compound  space group  case  functional  remark  result
Zr2SSe2Te  -  sheet, +2% biaxial strain in its plane  DFT (LDA)  doubtful  density of states within about 0.2 eV of the Fermi level 0.090 states/eV per atom
NiSbSe4  P2/m  (001) in-plane biaxial strain of +0.75%  revPBE  -  density of states within about 0.2 eV of the Fermi level 0.542 states/eV per atom; energy relative to the unstrained cell 0.636 meV/atom; mean in-plane stress, positive in tension 0.525 GPa
ordered ZnS0.5Se0.5  P3m1  (11-20) plane strained biaxially by +3%, remaining dimensions unchanged  DFT-r2SCAN  -  mean electron mass 0.15 electron masses
TiSi  Cmmm  -  DFT-PBEsol  -  density of states within about 0.2 eV of the Fermi level 0.548 states/eV per atom